Simulation summary

Within r2SCAN, NiRh4Ge2 (Pnma) is found to have an incompressibility of 217 GPa.